Calculated properties

compound, case, functional, remark, adsorbate binding energy Eb (more negative = stronger binding) [eV]
CoCp(CO)2 adsorbed on amorphous SiO2 with 4.1 OH per nm², molecularly adsorbed at 0.69 per nm², rev-vdW-DF2//r²SCAN+rVV10, "the same calculation in r2SCAN+rVV10 missed its lab check; one small patch, and a learned potential made the glass; the surface is metastable, as it has a lower form", -0.82
"MoF₆/hydroxylated α-Al₂O₃(0001), bridging OH density 15.3 nm⁻²", molecularly adsorbed at 0.73 per nm², ωB97M-V//r²SCAN+rVV10, not checked against measurements; a bond of the surface opens, -0.67
Hf(OMe)4 adsorbed on amorphous HfO2 with 6.7 OH per nm², molecularly adsorbed at 0.84 per nm², r²SCAN+rVV10, "not checked against measurements; one small patch, and a learned potential made the glass; counts from the monomer, though the vapour can be largely dimers", -3.54
H₂S on Si(100)-(2×1) with each dimer atom capped by a single Br, molecularly adsorbed at 0.85 per nm², r²SCAN+rVV10, not checked against measurements, -0.20